First-principles data

We ran HSE06 hybrid DFT on a neutral vacant Al site (site 4 of 5) in Mo-Ni-Al compound Mo₂NiAl₉ (space group P1, #1) (vs. pure elements, 36 atoms/cell) (remark: doubtful: it includes the strain energy of another functional's geometry) and found that its E_form is 1.81 eV.
When the Mn-Fe-Ni-Co compound Mn₁₀FeNiCo₈ (space group I4/mmm, #139) is calculated with DFT (PBEsol), the D(E) averaged from about 0.4 eV below to about 0.4 eV above EF is 0.936 states/eV per atom, the spin polarization ratio near the Fermi energy is 63.81 %, the maximum spin magnetic moment on a single atom is 2.786 μ_B and the mixing energy relative to Mn₅FeCo₄ and Mn₅NiCo₄ in the P4/mmm structure is 5.733 meV/atom.
When the (112̄0) surface of Au-In-Sn-Bi compound AuIn₂SnBi (space group P3m1, #156) (4.5 Å thick) is calculated with DFT-LDA (remark: doubtful: it includes the strain energy of another functional's geometry), the surface energy γ is 0.55 J/m².
We ran SCAN on the (100) surface of Al₂PAs (space group Pca2₁, #29) (3.4 Å thick) and found that its valence band maximum below the vacuum level is 5.95 eV.
We ran PET-MAD-S 1.6 (machine-learned potential) on Ba₄LiCu₂AgAs₄ (space group Cm, #8) and found that its K0 is 37 GPa.
We ran rVV10 on neutral antisite Se on the Te sublattice in ZrPtSe₂Te₂ (space group P3̄m1, #164) (vs. pure elements, 24 atoms/cell) and found that its E_form is -0.05 eV.
We ran HSE06 hybrid DFT on a Se-on-O substitution (site 3 of 4) in Ba₂VO₄ (barium vanadium oxide) (space group P2₁/c, #14) (1 in every 16 substituted) and found that its theoretical energy gap between occupied and unoccupied states is 2.153 eV, its M_tot per cell is 4 μ_B and its maximum spin magnetic moment on a single atom is 0.763 μ_B.
When a neutral Rh-on-Hf antisite in Hf2RhAl3 (space group R-3m) (24-atom cell) is calculated with DFT (PBEsol), the D(E) averaged from about 0.4 eV below to about 0.4 eV above EF is 0.656 states/eV per atom.
When an O-on-N substitution (3-fold site) in SrN₆ (strontium nitride) (space group Fddd, #70) (1 in every 36 substituted) is calculated with PBEsol+D3(BJ), the M_tot per cell is 1 μ_B and the maximum spin magnetic moment on a single atom is 0.360 μ_B.
When an ultrathin sheet of CuC₄N₂H₄Cl₂ is calculated with HSE06 hybrid DFT, the CBM depth below vacuum is 3.81 eV.
When neutral antisite Zr on the Sc sublattice in Sc-Hf-Zr compound ScHf₃Zr₂ (space group P6̄2m, #189) (48 atoms/cell) is calculated with r2SCAN meta-GGA, the D(E) averaged from about 0.4 eV below to about 0.4 eV above EF is 0.798 states/eV per atom.
When a Mo-on-Mg substitution in rock salt MgSe (1 in every 27 substituted) is calculated with TM (remark: doubtful: the moment doesn't fit the electron count, so bands are partly filled on this k-mesh), the M_tot per cell is 2.749 μ_B and the maximum spin magnetic moment on a single atom is 2.140 μ_B.